Calculated properties

* otherwise Cl-covered Si(001)-2×1, reaction SiH3CH3(g) → SiH3* + CH3* (dissociative adsorption) at the two atoms of one dimer (bare Si and bare Si), 2.36 nm² cell: RPBE//r²SCAN+rVV10 (remark: not checked against measurements) adsorption energy prior to reaction (negative values indicate binding) -0.03 eV, ΔE from reactants at infinite separation to product -1.57 eV
* α-cristobalite SiO2(101) with 4.9 single silanols per nm², reaction O-AlMe2* + O → O-AlMe(CH2)* + OH (hydrogen abstraction by a radical; following O-H* + AlMe3 → O-AlMe2* + CH4; the grafted Al is bonded to one O and one OH of the surface), 1.63 nm² cell: r²SCAN+rVV10 (remark: not checked against measurements) adsorption energy prior to reaction, negative for binding -0.53 eV, reaction energy from separated reactants to separated products -0.31 eV, reaction energy from separated reactants to adsorbed products, before desorption -0.74 eV, desorption energy of the gas-phase product 0.42 eV